First-principles data

Formula, Symmetry, Case, Theory, Remark, Result
reaction RhF6* → RhF5* + F* on Si-terminated MnP-type RhSi(011) (axes b < a < c) precovered with 10.1 F per nm², -, supercell area of 1.58 nm², harmonic transition-state theory on optB88-vdW//rev-vdW-DF2, "the same calculation in rev-vdW-DF2 missed its lab check on clean surfaces' barriers; the layer has a lower arrangement that the search missed; the saddle has no imaginary mode on a rigid slab; a structure isn't fully relaxed; the surface itself rearranges; the layer rearranges into a higher form than its reference, and a lower one may exist; may include a further rebuilding of the surface; any barrier to entering the layer is left out; may be too fast, as any rise to the separated fragments isn't counted", log10 of the unblocked reaction probability per gas-surface encounter at 300 °C (no blocking by the layer) 0.0
"Langmuir–Hinshelwood step Si3H8* + Br* → SiH3SiH2SiH2* + HBr* on Br-precovered (7.4 Br per nm²), Si-terminated Mo3Si(110)", -, supercell area of 1.35 nm², harmonic transition-state theory on RPBE//rev-vdW-DF2, "the barrier may be too high, as the path starts above the reactants' lowest state; the layer rearranges into a higher form than its reference, and a lower one may exist", "log10 of the reverse rate constant in s⁻¹ at 300 °C, per site at unit coverages -10.8"
hydroxylated (0001) surface of α-Al2O3 at a bridging OH coverage of 15.3 nm⁻², -, "band of the rock of CH3 bonded to Si (mixed with the bend of OH bonded to two Al; the highest in wavenumber of 3 such; 3 modes per cell) at the reacting site before the step O-SiMe3* + TiCl4 → O-TiCl3* + SiMe3Cl (earlier: SiMe3(NMe2) binds at O-H and loses NMe2 as HNMe2), 1.4 nm² surface cell", rev-vdW-DF2, such values missed their lab check in r2SCAN+rVV10, intensity-weighted ⟨ν̃_harm⟩ 819 cm⁻¹
W, Im-3m, "free-standing 4.94 nm thick (110) film, 22 atomic layers", PBEsol on rescaled r²SCAN geometries, -, Fermi-level DOS per atom 0.504 states/(eV atom)
gas-phase ligand exchange Zr(N(CH3)2)4 + SiH2Cl2 → Zr(N(CH3)2)3Cl + SiH2ClN(CH3)2, -, -, transition-state theory with Eckart tunneling on PBE0-D3(BJ)//ωB97X-D3(BJ), "not checked against measurements; overstated, as the saddle lies below the reactants", log10 of the high-pressure-limit rate constant (cm³ molecule⁻¹ s⁻¹) at 100 °C -12.1; log10 of the high-pressure-limit rate constant (cm³ molecule⁻¹ s⁻¹) at 200 °C -13.0; log10 of the high-pressure-limit rate constant (cm³ molecule⁻¹ s⁻¹) at 300 °C -13.6; log10 of the high-pressure-limit rate constant (cm³ molecule⁻¹ s⁻¹) at 400 °C -13.9
"monolayer of MoS2, then modified (S replaced by Cl: 2.9 per nm²)", -, "recoil ejection of Mo from the surface, kick along the outward normal to the Mo atom, which has 4 Mo-S and 2 Mo-Cl bonds to the surface and lies 1.90 Å below the highest atom, 1.40 nm² cell at 0 K, one trajectory after a recoil of 12.14 eV, the departing fragment being the kicked atoms with any ligands that hung on them, less any that have broken away", r²SCAN molecular dynamics, -, "E_kin,n of the outgoing fragment at 10.57 fs 9.66 eV; E_kin,n of the outgoing fragment at 24.7 fs 4.61 eV; E_kin,n of the outgoing fragment at 45.03 fs 2.46 eV; E_kin,n of the outgoing fragment at 69.27 fs 2.15 eV; E_kin,n of the outgoing fragment at 94.61 fs 2.17 eV; E_kin,n of the outgoing fragment at 115.48 fs 2.20 eV"
bare Ir(111), -, "band of the Ir-F stretch of F bonded to Ir (one mode per cell) at the reacting site after the step MoF6 → MoF5* + F*, 1.0 nm² cell", rev-vdW-DF2, such values missed their lab check in r2SCAN+rVV10; the product may have lower forms, harmonic vibrational frequency 528 cm⁻¹
gaseous Rh(CO)2(NO), -, name: dicarbonyl(nitrosyl)rhodium, binary-encounter-Bethe (BEB) theory on G0W0 levels//ωB97X-D3(BJ), not checked against measurements, total electron-impact ionization cross section at 70 eV 15.3 Å²; total electron-impact ionization cross section at 100 eV 15.5 Å²; total electron-impact ionization cross section at 200 eV 13.1 Å²; total electron-impact ionization cross section at 500 eV 8.14 Å²; total electron-impact ionization cross section at 1000 eV 5.05 Å²
"TS-2 of aqueous H2O2 attack, O–O bond preserved, cleaving the Zr–O bond in Zr(OH)3-OZr(OH)3, a ZrO2 cluster model", -, "3 further explicit waters, etchant at 1 mol/L, a path on which the metal first binds the new group; at this point: H transfer", ωB97M-V/SMD//B3LYP-D4, -, bond order (Wiberg) of the Zr–O linkage to the departing fragment 0.50
clean monoclinic ZrO2(001) surface, -, "C atom (in C3H9Si; bonded to 3 H and Si; one of 3 alike) of reacted SiMe3Cl (split into C3H9Si (on O) and Cl (on Zr)), coverage = 0.93/nm2", HSE06 ΔSCF on r²SCAN+rVV10 geometries, "its lab check passed, but had no case like this; the surface is metastable, as it has a lower form; other products may be lower", "C 1s core-level binding energy (CLBE, from the surface's pre-adsorption vacuum level, aligned to one measured peak) 289.27 eV"
GeSi3, P-4m2, "Na on Ge's site, an ordered alloy", HSE06, this method missed its lab check on levels, "zero-phonon line energy E_ZPL for capture of an electron by the defect with charge +1 0.71 eV; lattice relaxation energy for electron capture by the +1 charge state 0.17 eV; mean energy of the phonons coupled to electron capture by a center of charge +1 23 meV; Huang–Rhys factor S (lower bound, electron capture, q = +1) 7.3; classical ΔEb for nonradiative electron capture at charge +1 0.43 eV; PL peak position for radiative electron capture by the +1 charge state 0.54 eV"
"splitting of surface-bound SiF3CH3 into surface-bound SiF2CH3 and one fluorine adatom on the silicon/titanium-terminated (131) face of C54 TiSi2 (a-axis shortest, c-axis longest)", -, -, r²SCAN+rVV10//rev-vdW-DF2, the same calculation in rev-vdW-DF2 missed its lab check; DFT didn't follow the whole path, "forward barrier Ea,fwd, referenced to the adsorbed reactant 0.32 eV; Ea,app (from the gas-phase reactant) -0.59 eV"